Calculated properties

La2SbO2 (I4/mmm) by DFT-r2SCAN -> shear modulus G 32.3 GPa, modulus of elasticity in tension 83.5 GPa, Poisson's ratio 0.29, crystallographic density D_x 6.21 g/cm^3, incompressibility K 66.5 GPa, universal anisotropy index A^U 0.39
CsCrPuCl6 (cesium chromium plutonium chloride) (C2, no. 5) by r2SCAN+U -> E_f -2.0 eV per atom
LaCo2GeP (I4mm) by DFT-r2SCAN -> electric field gradient V_zz at La -4.39 ×10²¹ V/m², (V_xx − V_yy)/V_zz at the La site 0.00, absolute value of the nuclear quadrupole coupling constant of lanthanum 21.9 MHz, La NQR frequency ν_NQR (highest line) 4.69 MHz, electric field gradient V_zz at Co -2.54 ×10²¹ V/m², (V_xx − V_yy)/V_zz at the Co site 0.46
CaBi2TaO8 (calcium bismuth tantalum oxide) (Cmmm, no. 65) by DFT-r2SCAN -> ε_2 at 0.5 eV excluding the intraband (Drude) term 1.3, ε_2 at 0.75 eV excluding the intraband (Drude) term 1.2, ε_2 at 1 eV excluding the intraband (Drude) term 1.4, ε_2 at 1.25 eV excluding the intraband (Drude) term 0.69, ε_2 at 1.5 eV excluding the intraband (Drude) term 0.21, ε_2 at 2 eV excluding the intraband (Drude) term 0.52
intermetallic Mg3MnAu4 (P4/mmm, no. 123) by DFT-r2SCAN -> ε_2 at 3 eV excluding the intraband (Drude) term 5.1, ε_2 at 5 eV excluding the intraband (Drude) term 3.2
MnTi2(PO4)3 (R-3c, no. 167) by r2SCAN+U -> bulk modulus B_0 141 GPa
Ca5P8 (calcium phosphide) (C2/m, no. 12) by DFT-HSE06 -> theoretical band-gap energy 1.9 eV
Mg2Pd6P (magnesium palladium phosphide) (Immm, no. 71) by DFT-r2SCAN -> width of the hyperbolic region 0.00 eV, absorptive part ε_2 of the interband dielectric function averaged from 800 to 2500 nm 42